Simulation summary

NiCo₃ (space group P6̄m2) by r2SCAN => resistivity times mean free path along worst axis 7.38 ×10⁻¹⁶ Ω m², spin polarisation of current 57 %
InV₈Hf₃ (space group R3m) by r2SCAN => states at Fermi level with spin-orbit coupling 0.94 per eV per atom
In₂ZnRbBr₅ (space group I4/mcm) by r²SCAN+rVV10 => distance to the next valence band 0.00 eV
PdSb₂O₄ (space group P4/ncc) by r2SCAN => permittivity at 633 nm (ε1) 7.1, permittivity at 633 nm (ε2) 1.0
Rb₂NaCmBr₆ (space group Fm3̄m) by r²SCAN+rVV10 => volume 35.6 Å³ per atom
C5H5F5O2Zn (space group P-1) by r²SCAN+rVV10 => formation energy -0.95 eV per atom
AuAgBa₂ (space group Amm2) by r2SCAN => volume 34.9 Å³ per atom
SnVTi (space group I4/mmm) by r2SCAN => shear modulus 37.1 GPa, Young's modulus 99.5 GPa, Poisson ratio 0.34, density 6.64 g/cm³, hydrostatic bulk modulus 105 GPa, universal anisotropy index 8.1
YMgAu4 (space group C2/m) by r2SCAN => field gradient Vzz (Y) 1.69 ×10²¹ V/m², field gradient's asymmetry (Y) 0.39, field gradient Vzz (Mg) -0.28 ×10²¹ V/m², field gradient's asymmetry (Mg) 0.25, quadrupole coupling size (Mg) 1.33 MHz, highest NQR line (Mg) 0.393 MHz
VCoO₄ (space group Cmcm) by r²SCAN+U shifted to the HSE06 gap => refractive index at 589 nm (along a) 2.37, refractive index at 589 nm (along b) 2.49, refractive index at 589 nm (along c) 2.46
Co₂Y₂B₂CN (space group P4mm) by r2SCAN => field gradient Vzz (N) -0.16 ×10²¹ V/m², field gradient's asymmetry (N) 0.00, quadrupole coupling size (N) 0.078 MHz, highest NQR line (N) 0.059 MHz
RhZnAl2 (space group I-4m2) by r2SCAN => interband ε2 (0.5 eV) 23, interband ε2 (0.75 eV) 14, interband ε2 (1 eV) 8.5, interband ε2 (1.25 eV) 16, interband ε2 (1.5 eV) 17, interband ε2 (2 eV) 14
CoTa₂Si₂ (space group C2/m) by r2SCAN => elastic constant (C44) 156 GPa, elastic constant (C55) 129 GPa, elastic constant (C66) 148 GPa, elastic constant (C15) 12.4 GPa, elastic constant (C25) -1.5 GPa, elastic constant (C35) 5.5 GPa
In₂Ca₅ (space group Ibam) by r2SCAN => states at the Fermi level 0.28 per eV per atom
InAg₆Mg (space group P4/mmm) by r2SCAN => reflectance (450 nm) 59 %, reflectance (550 nm) 72 %, reflectance (633 nm) 76 %, reflectance (650 nm) 80 %
CrSc₃O₆ (space group R3̄) by r²SCAN+U => elastic constant (C15) 10.3 GPa
ULa₆O₁₂ (space group R3̄) by r2SCAN => shear modulus 53.1 GPa, Young's modulus 140 GPa, Poisson ratio 0.32, density 6.62 g/cm³, hydrostatic bulk modulus 127 GPa, universal anisotropy index 0.10
In₂Mg₂CsCl₇ (space group R32) by r²SCAN+rVV10 => electron mass (in the ab plane) 0.71 m_e
CsHf2(PO4)3 (space group R-3c) by r2SCAN => field gradient Vzz (Cs) -11.6 ×10²¹ V/m², field gradient's asymmetry (Cs) 0.00, quadrupole coupling size (Cs) 0.965 MHz, highest NQR line (Cs) 0.207 MHz, field gradient Vzz (Hf) -7.71 ×10²¹ V/m², field gradient's asymmetry (Hf) 0.00
HT-TiPtGe (space group Pnma) by r2SCAN => states at the Fermi level 0.12 per eV per atom
In₂Ca₅As (space group I4/mcm) by r2SCAN => field gradient Vzz (In) -15.4 ×10²¹ V/m², field gradient's asymmetry (In) 0.28, quadrupole coupling size (In) 287 MHz, highest NQR line (In) 47.5 MHz, field gradient Vzz (As) 1.44 ×10²¹ V/m², field gradient's asymmetry (As) 0.00
Ru₁₅Sr₁₆O₄₈ (space group P1̄) by r2SCAN => states at the Fermi level per eV per atom of its element (Sr 4d) 0.017, states at the Fermi level per eV per atom of its element (Ru 4d) 0.62, states at the Fermi level per eV per atom of its element (O 2p) 0.096
La₄Sr₂As₃N₂ (space group I4/mmm) by r²SCAN+rVV10 => interband ε2 (0.5 eV) 2.8, interband ε2 (0.75 eV) 1.0, interband ε2 (1 eV) 0.37, interband ε2 (1.25 eV) 0.25, interband ε2 (1.5 eV) 2.4, interband ε2 (2 eV) 5.6
TcRh6Sn (space group P4/mmm) by r2SCAN => electrons per atom (filled shells, Sn 5p) 2.6, band centre from the Fermi level (filled shells, Sn 5p) -4.48 eV
Sn₃AlLa₃ (space group C2/m) by r2SCAN => states at the Fermi level 0.70 per eV per atom
Ga₄Rh₅W (space group P4/mmm) by r2SCAN => formation energy -0.59 eV per atom
C6H2F4 (space group C2/c) by r²SCAN+rVV10 shifted to the HSE06 gap => onset of direct absorption at 1 per μm 5.13 eV, calculated onset above band gap 0.29 eV, onset of direct absorption at 10 per μm 5.29 eV, direct absorption at 589 nm 0.00 per μm, efficiency of an ideal solar cell 0.5 μm thick by direct absorption 0.0 %
Fe₂Co₆Ca₇SrO₂₄ (space group Amm2) by r²SCAN+U => nearest neighbours (Co–O) 1.80 Å, nearest neighbours (Fe–O) 1.87 Å, nearest neighbours (Ca–O) 2.30 Å, nearest neighbours (Sr–O) 2.47 Å
InNi₄La₂Ge₃ (space group P4̄m2) by r2SCAN => nearest neighbours (Ni–Ge) 2.38 Å, nearest neighbours (Ni–In) 2.54 Å, nearest neighbours (La–Ni) 3.17 Å
PdRb₂F₆ (space group P6₃mc) by r2SCAN => formation energy -2.34 eV per atom
Mn₃SiS₂F₆ (space group C2) by r²SCAN+U => energy above hull 60 meV/atom, density 3.61 g/cm³
B2 CdAu (space group Pm3̄m) by r2SCAN => absorption of a small sphere in water (400 to 700 nm) 9.7 μm²/μm³, absorption of a small sphere in water (700 to 1350 nm) 2.5 μm²/μm³